First-principles data

When the (0 0 1) facet of ScAsS [No. 62] is calculated with r2SCAN, the surface energy per unit area is 0.5 J/m2.
When the (3 1 1) facet of AlReSc2 [No. 225] is calculated with r2SCAN, the surface energy per unit area is 1.9 J/m2.
When the (0 1 1) facet of Ag8Ba [No. 44] is calculated with r2SCAN, the surface energy per unit area is 0.8 J/m2.
We ran r2SCAN on the (105) surface of Cs3CuZnTe2I2 [I-4m2] and found that its surface energy per unit area is 0.2 J/m2.